[r²SCAN] BiCeLi2Se4 [No. 10]: per-atom electron population of the occupied Ce(5d) states = 1.8, per-atom electron population of the occupied Ce(4f) states = 1.2, band center ε_4f − E_VBM of occupied Ce states = -0.25 eV, per-atom electron population of the occupied Bi(6s) states = 2.0, band center ε_6s − E_VBM of occupied Bi states = -11.07 eV, per-atom electron population of the occupied Bi(6p) states = 2.2